Within HSE, IrGe2 (iridium germanide) in Fm-3m (on the lattice of IrSn2) is found to have a calculated energy gap of 0.00 eV. rubidium hydrosulfide (RbHS) in Cmcm was studied in HSE, where its calculated energy gap equals 4.19 eV. ordered Sn0.25Si0.75O2 in P-4 was studied in GGA-PBEsol, where its calculated energy gap equals 3.90 eV. Within HISS, perovskite KZnF3 in Pm-3m is found to have a calculated energy gap of 7.41 eV. ordered Sn0.5Ge0.5 in P63mc (-1% uniaxial strain along [0001]) was studied in HSEsol, where its calculated energy gap equals 0.00 eV. Within DD-RSH-CAM, ordered BaS0.2Se0.8 in Immm is found to have a calculated energy gap of 3.46 eV. ordered Hf0.25Zr0.25Ti0.5NiGe in Pm was studied in AK13, where its calculated energy gap equals 0.77 eV. As measured, unstrained SiC (15R, R3m) has a band gap of 2.9 eV (300 K). Within r²SCAN+rVV10, 15R-SiC in R3m (+0.8% uniaxial strain along [11-20]) is found to have a calculated energy gap of 2.22 eV.